Simulation summary

Task: estimate the r2SCAN+D3(BJ) result for an In dopant on a Si site (In_Si) in SiS2 (P2_1/c) (1/12 substitution).
Answer: unit-cell edge length a 6.299 Å, cell parameter along the b axis 7.768 Å, lattice constant c 5.904 Å, average nearest-neighbor distance at the 4-coordinate dopant site 2.458 Å and relative variation of the volume per atom 1.913 %

Task: estimate the DFT-r2SCAN result for rock-salt LiI.
Answer: unit-cell edge length a 5.996 Å
Experimentally, it has a = 6 Å (rock salt, X-ray diffraction).

Q: What does DFT-r2SCAN give for a Pb dopant on an As site (Pb_As) in Pd7CuAs2 (I4/mmm) (1/6 substitution)?
A: The unit-cell edge length a is 3.979 Å, the lattice constant c is 20.29 Å, the average nearest-neighbor distance at the 8-coordinate dopant site is 2.707 Å and the relative variation of the volume per atom is 2.388 %.

Task: estimate the DFT-r2SCAN result for P substituting for Si in Ge7Si (P1) (1 in 4).
Answer: unit-cell edge length a 4.002 Å, cell parameter along the b axis 6.917 Å, lattice constant c 6.936 Å, average nearest-neighbor distance at the 4-coordinate dopant site 2.427 Å and relative variation of the volume per atom 0.854 %

Q: What does DFT-r2SCAN give for a Zn dopant on a Pd site (Zn_Pd) in La6Rh4Pd (I-42m) (1/4 substitution) (remark: doubtful: the cells may differ in a second way, such as a distortion that only some of them made, so their differences needn't come from the stated change)?
A: The unit-cell edge length a is 5.758 Å, the lattice constant c is 17.10 Å, the average nearest-neighbor distance at the 8-coordinate dopant site is 2.874 Å and the relative variation of the volume per atom is 0.610 %.

Q: What does r2SCAN+D3(BJ) give for a Pt dopant on an Ag site (Pt_Ag) in AgC4N3 (Ima2) (1/6 substitution)?
A: The unit-cell edge length a is 8.470 Å, the cell parameter along the b axis is 9.921 Å, the lattice constant c is 5.644 Å, the average nearest-neighbor distance at the 3-coordinate dopant site is 1.996 Å and the relative variation of the volume per atom is -1.176 %.

Q: What does r2SCAN+rVV10 give for a Bi dopant on a Te site (Bi_Te) (site 1 of 3) in Ta2Mo2Se5Te3 (P3m1) (1/9 substitution)?
A: The unit-cell edge length a is 3.437 Å, the lattice constant c is 27.22 Å, the average nearest-neighbor distance at the 3-coordinate dopant site is 3.025 Å and the relative variation of the volume per atom is -0.489 %.

Task: estimate the DFT-r2SCAN result for an In dopant on a Pd site (In_Pd) (13-fold site) in Zr3Pd2Zn (P4mm) (1/8 substitution).
Answer: unit-cell edge length a 3.273 Å, lattice constant c 10.56 Å, average nearest-neighbor distance at the 13-coordinate dopant site 3.022 Å and relative variation of the volume per atom 1.952 %

Task: estimate the DFT-r2SCAN result for CrZrCN (R3m) (remark: not the ground state).
Answer: unit-cell edge length a 3.190 Å and lattice constant c 14.85 Å

Q: What does DFT-r2SCAN give for a Sn dopant on a Ga site (Sn_Ga) (site 1 of 5) in Ba2CuGa7 (C222) (1/21 substitution)?
A: The unit-cell edge length a is 6.369 Å, the cell parameter along the b axis is 6.388 Å, the lattice constant c is 10.85 Å, the average nearest-neighbor distance at the 4-coordinate dopant site is 2.727 Å and the relative variation of the volume per atom is 1.364 %.

Q: What does DFT-r2SCAN give for YTaIr2Sb2 (Pmn2_1)?
A: The unit-cell edge length a is 4.490 Å, the cell parameter along the b axis is 9.039 Å, the lattice constant c is 6.354 Å, the D_calc is 11.56 g/cm³, the mean nearest-neighbor separation is 2.637 Å and the shortest interatomic distance is 2.500 Å.

Q: What does DFT-HSE06 give for GaAl4B3N8 (Cm)?
A: The unit-cell edge length a is 10.71 Å, the cell parameter along the b axis is 2.899 Å and the lattice constant c is 10.14 Å.